Calculated properties

compound, symmetry, case, method, remark, result
ordered InAs0.5Sb0.5, I-42d, -, PET-OMAD-S (machine-learned potential), -, atomic volume 31.3 Å^3/atom
Pd4Cu3In2, C2/m, -, DFT-LDA, doubtful: it includes the strain energy of another functional's geometry, ΔH_f -0.30 eV per atom
Mg3Au4Zn, P4/mmm, -, PET-OMAD-S (machine-learned potential), without LO-TO splitting, highest Γ-point phonon frequency 268 cm^-1
In3GaAs3Sb, Pmm2, -, HSE06 hybrid DFT, -, calculated largest energy gap near the Fermi level 0.210 eV; calculated energy gap between occupied and unoccupied states 0.210 eV
CaAuF4, I4/mcm, "neutral F-site vacancy, 24 atoms/cell", r2SCAN meta-GGA, "doubtful: the average over energy may be far from the value at the Fermi level itself, and can even change the other way", mean density of states in a window of roughly ±0.4 eV centred on E_F 0.340 states/eV per atom
WMo2Si6, Fmmm, "(010) surface, 7.8 Å slab", HSE06 hybrid DFT, -, calculated E_gap 0.00 eV
BaMgAu2, R-3m, "(10-10) surface, 8.1 Å slab", HSE06 hybrid DFT, -, mean density of states in a window of roughly ±0.2 eV centred on E_F 0.410 states/eV per atom
Sr4SnP, P4/mmm, "(101) surface, 17.4 Å film", r²SCAN+D3(BJ)-ATM+SOC, -, calculated E_gap 0.00 eV
Ba2SeH2, P-3m1, "(10-11) surface, 10.4 Å film", HISS, -, VBM depth below vacuum 3.68 eV
quartz (silicon dioxide), P3_121, "neutral Si-site vacancy, 27 atoms/cell", DFT (PBEsol), -, mean outward displacement of first-shell atoms from the defect site -0.150 angstrom; largest atomic shift in the host crystal 0.529 angstrom
Mo7RuN8, P3m1, "neutral Mo-site vacancy (site 1 of 3), 32 atoms/cell", r2SCAN meta-GGA, -, mean outward displacement of first-shell atoms from the defect site 0.003 angstrom; largest atomic shift in the host crystal 0.186 angstrom
Zr3Nb2N5, C2/m, "(100) surface, 4.6 Å slab", HSE06 hybrid DFT, -, calculated E_gap 0.00 eV
TiPd2, -, "slab model of the (001) surface, with a thickness of about 9 Å", r2SCAN meta-GGA, -, mean density of states in a window of roughly ±0.2 eV centred on E_F 0.918 states/eV per atom
Ag7Cu3, P4mm, "(110) surface, 4.0 Å slab", r2SCAN meta-GGA, -, surface energy 1.14 J m-2
In2Al2GaP3S3, Pmm2, -, DFT (PBEsol), doubtful, ε_∞ (isotropic average) 7.625; directionally averaged long-wavelength refractive index 2.761
Na2Li4W3O12, P-1, -, MACE-MPA-0 (machine-learned potential), -, bulk modulus 36 GPa